[HISS] Au5Zn4Ge (P4/mmm): density of electronic states g(E) within roughly 0.2 eV on either side of the Fermi level = 0.197 states/eV per atom
[r2SCAN+rVV10] Y4InSe3 (I4/mmm), (100) surface, 11.6 Å film (remark: doubtful): density of electronic states g(E) within roughly 0.2 eV on either side of the Fermi level = 0.309 states/eV per atom
[HSE06] Ag3SiTe4 (No. 121): density of electronic states g(E) within roughly 0.2 eV on either side of the Fermi level = 0.618 states/eV per atom
[r2SCAN] BaMgCu2 (No. 166): density of electronic states g(E) within roughly 0.2 eV on either side of the Fermi level = 0.550 states/eV per atom, Fermi-surface average of vF = 5.604 10⁵ m/s
[vdW-DF-C09] Ca3Pd2 (No. 127): density of electronic states g(E) within roughly 0.2 eV on either side of the Fermi level = 0.393 states/eV per atom
[TM] TiVMoCo (No. 216): density of electronic states g(E) within roughly 0.2 eV on either side of the Fermi level = 0.654 states/eV per atom
[r2SCAN+D4] (11-20) Ba2AuCu surface (No. 160), 4.5 Å film: density of electronic states g(E) within roughly 0.2 eV on either side of the Fermi level = 0.485 states/eV per atom
[HSE06] Pd5Te2 (C2/m), (100) surface, 12.4 Å film (remark: doubtful: the cells may differ in a second way, such as a distortion that only some of them made, so their differences needn't come from the stated change): density of electronic states g(E) within roughly 0.2 eV on either side of the Fermi level = 0.469 states/eV per atom
[PBEsol] CoNi2Ga6 (P-3m1): density of electronic states g(E) within roughly 0.2 eV on either side of the Fermi level = 0.499 states/eV per atom
[PBEsol] (101) tetragonal triuranium silicide surface, 9.7 Å film: density of electronic states g(E) within roughly 0.2 eV on either side of the Fermi level = 2.575 states/eV per atom
[TASK] ZrVS2Se2 (No. 10), isolated sheet, 1 layer: density of electronic states g(E) within roughly 0.2 eV on either side of the Fermi level = 0.318 states/eV per atom, spin polarisation near the Fermi level = 80.94 %, largest on-site spin moment = 1.541 μB
[vdW-DF3-opt2] (10-10) Hf3Ti3Ge2Si surface (No. 189), 6.0 Å film: density of electronic states g(E) within roughly 0.2 eV on either side of the Fermi level = 1.383 states/eV per atom
[r2SCAN] Pt8Te (No. 139): density of electronic states g(E) within roughly 0.2 eV on either side of the Fermi level = 0.902 states/eV per atom
[vdW-DF3-opt1] Pd2CuIn (I4/mmm), (100) surface, 8.1 Å film: density of electronic states g(E) within roughly 0.2 eV on either side of the Fermi level = 0.423 states/eV per atom
[r2SCAN] (110) Ti2TaBi surface (No. 123), 12.3 Å film: density of electronic states g(E) within roughly 0.2 eV on either side of the Fermi level = 0.808 states/eV per atom
[PBEsol] (11-20) HfNbCN surface (No. 156), 7.8 Å film: density of electronic states g(E) within roughly 0.2 eV on either side of the Fermi level = 0.573 states/eV per atom
[r2SCAN] CaLaCo4As4 (P4/mmm), (101) surface, 3.7 Å film: density of electronic states g(E) within roughly 0.2 eV on either side of the Fermi level = 0.456 states/eV per atom, spin polarisation near the Fermi level = -14.60 %, largest on-site spin moment = 1.612 μB
[PBEsol] PdAuSb2 (No. 164): density of electronic states g(E) within roughly 0.2 eV on either side of the Fermi level = 0.422 states/eV per atom, Fermi-surface average of vF = 7.519 10⁵ m/s
[PBEsol] (110) RuPtNi2 surface (No. 123), 5.6 Å film (remark: doubtful): density of electronic states g(E) within roughly 0.2 eV on either side of the Fermi level = 1.514 states/eV per atom
[HSE06] Mo, (001) film, about 8 Å thick, with W for the outermost Mo: density of electronic states g(E) within roughly 0.2 eV on either side of the Fermi level = 0.619 states/eV per atom
[r2SCAN] (010) HfNiSi3 surface (No. 65), 10.1 Å film: density of electronic states g(E) within roughly 0.2 eV on either side of the Fermi level = 0.447 states/eV per atom
[PBEsol] (001) Ag3Al surface (No. 15), 4.7 Å film: density of electronic states g(E) within roughly 0.2 eV on either side of the Fermi level = 0.426 states/eV per atom
[r2SCAN] yttrium chromate(V) (No. 141), (110)-oriented surface, 10.0 Å film: density of electronic states g(E) within roughly 0.2 eV on either side of the Fermi level = 0.411 states/eV per atom, spin polarisation near the Fermi level = 100 %, largest on-site spin moment = 1.423 μB
[PBEsol] (110) La4CuZn surface (No. 123), 10.5 Å film: density of electronic states g(E) within roughly 0.2 eV on either side of the Fermi level = 1.218 states/eV per atom
[r2SCAN] MgSc2Br6 (No. 12), isolated sheet, 2 layers: density of electronic states g(E) within roughly 0.2 eV on either side of the Fermi level = 0.644 states/eV per atom
[r2SCAN+rVV10] Hf5CoZn4 (No. 123): density of electronic states g(E) within roughly 0.2 eV on either side of the Fermi level = 0.442 states/eV per atom
[r2SCAN] (110) Y3Pd2Al surface (No. 123), 7.3 Å film: density of electronic states g(E) within roughly 0.2 eV on either side of the Fermi level = 0.574 states/eV per atom
[HISS] (100) ordered Ta0.5Nb2.5W surface (No. 139), 11.4 Å film: density of electronic states g(E) within roughly 0.2 eV on either side of the Fermi level = 0.762 states/eV per atom
[r2SCAN+SOC] Pd2Sn (P-62m), (10-10) surface, 12.8 Å film: density of electronic states g(E) within roughly 0.2 eV on either side of the Fermi level = 0.300 states/eV per atom
[r2SCAN] MgMnRhPt, slab model of the (110) surface, about 9 Å thick: density of electronic states g(E) within roughly 0.2 eV on either side of the Fermi level = 0.491 states/eV per atom, spin polarisation near the Fermi level = 3.00 %, largest on-site spin moment = 4.224 μB
[GAM] Hf3Si2 (P4/mbm): density of electronic states g(E) within roughly 0.2 eV on either side of the Fermi level = 0.656 states/eV per atom
[HSE12s] (100) FePd2Ni5 surface (No. 139), 3.6 Å film: density of electronic states g(E) within roughly 0.2 eV on either side of the Fermi level = 0.243 states/eV per atom, spin polarisation near the Fermi level = -14.88 %, largest on-site spin moment = 3.449 μB